Simulation summary

| formula | symmetry | system | functional | remark | result |
|---|---|---|---|---|---|
| VMn2Si | Fm-3m, #225 | under an applied pressure of 7.5 GPa | HSE06 | without LO-TO splitting | highest zone-center phonon frequency 401 cm-1 |
| SnGeO2 | P4mm | -1.5% biaxial strain in the (001) plane | rVV10 | without LO-TO splitting | highest zone-center phonon frequency 471 cm-1 |
| ordered Mg0.4Zn0.6O | Imm2, #44 | - | MS-PBEl | - | volume 12.2 Å³/atom |
| RbGeP | R3m | - | r2SCAN+rVV10 | - | mean electron effective mass 0.34 m_e |
| InAl2NP2 | Imm2, #44 | - | PET-MAD-S 1.6 (machine-learned potential) | - | bulk modulus 97 GPa |
| SrCa4CdTe6 | C2/m, #12 | - | rev-vdW-DF2 | - | formation energy -1.50 eV/atom |
| ordered Mg0.5Cd0.5Se0.75Te0.25 | Pm, #6 | - | optB88-vdW | - | hole mass (harmonic mean over directions) 0.298 m_e |
| Li2HgSe | Fm-3m, #225 | - | WC | - | formation energy -0.73 eV/atom |
| Nb3Sc2Zn | P4/mmm, #123 | - | PET-OMat-S (machine-learned potential) | - | shear modulus (Hill average) 21.99 GPa; Young's modulus (Hill average) 61.63 GPa; elastic constant C11 148.1 GPa; elastic constant C12 77.20 GPa; elastic constant C13 77.06 GPa; elastic constant C33 180.4 GPa |
| Cu2As | Immm, #71 | - | PBEsol | - | density 7.883 g/cm³; mean distance to the nearest neighbour 2.437 Å; lattice constant a 3.181 Å; lattice constant b 4.089 Å; lattice constant c 6.544 Å; mean distance from the Cu site to its 9 nearest neighbours 2.578 Å |
| NaSrRhF6 | P312, #149 | - | HISS | - | volume 15.1 Å³/atom |
| Lu4S2TeSeH4 | C2/m, #12 | - | PBEsol | - | formation energy -1.37 eV/atom |
| ordered Ba0.5Ca0.5AuAg | P-3m1, #164 | under an applied pressure of 2 GPa | PBEsol | - | density of states within about 0.2 eV of the Fermi level 0.300 states/eV per atom |
| ZrRh2Li | P4/mmm | - | PET-OMat-S (machine-learned potential) | - | volume 15.3 Å³/atom |
| CoCu2SiSe4 | I-42m | - | BEEF-vdW | not the ground state | density of states within about 0.2 eV of the Fermi level 0.343 states/eV per atom; spin polarisation near the Fermi level -78.59 %; largest spin moment on one atom 2.165 μB |
| Mg3ZnS4 | R-3m | - | r2SCAN+D4 | - | static dielectric constant 21.5 |